Computed values

r2SCAN gives Bi_Se (site 3 of 4) in MgCd5Se4Te2 (space group P3m1) (1-in-12 replacement) a substitution energy of 2.75 eV. mBEEF predicts that neutral Mg_Au in intermetallic BaMgAu2Ga (space group I-4m2) (25-atom supercell, elemental reference states) (remark: doubtful: it includes the strain energy of another functional's geometry) has a formation enthalpy of 1.73 eV. revTPSS predicts that Se_Cl in sodium chloride NaCl (space group Immm) (biaxial ε_∥ = +0.75% on (110), doping level 1/16) has a net spin magnetization integrated over the cell of 1 μB and a highest spin moment of any atom of 0.496 μB. LDA predicts that intermetallic TiCo (space group Pnma) has an average DOS within approximately ±0.4 eV of the Fermi level of 0.872 states/eV per atom. HSE06 predicts that Fr2AsOF5 (space group I4mm) has a calculated max. energy gap near E_F of 5.137 eV and a calculated energy gap between occupied and unoccupied states of 5.137 eV. r2SCAN gives neutral V_S (4-fold site) in MgMnBi2S4Cl2 (space group C2/m) (30-atom supercell) (remark: not the ground state) a net spin magnetization integrated over the cell of 15 μB and a highest spin moment of any atom of 4.432 μB. optB86b-vdW gives a (010) slab of iridium nickel germanide IrNiGe2 (space group Pmc2_1) (11.9 Å thick film) (remark: doubtful: it includes the strain energy of another functional's geometry) a surface energy σ of 2.48 J m⁻². SCAN predicts that Fe_Ge in alpha-quartz GeO2 (space group P3_121) (1-in-9 replacement) has a net spin magnetization integrated over the cell of 4 μB and a highest spin moment of any atom of 3.216 μB.